Calculated properties

| Formula | Symmetry | Method | Remark | Mixing energy relative to Zr2S and Hf2S in the P-3m1 structure [meV atom⁻¹] |
|---|---|---|---|---|
| ordered Hf1.5Zr0.5S | P-3m1, No. 164 | optB88-vdW | doubtful: it includes the strain energy of another functional's geometry | 0.668 |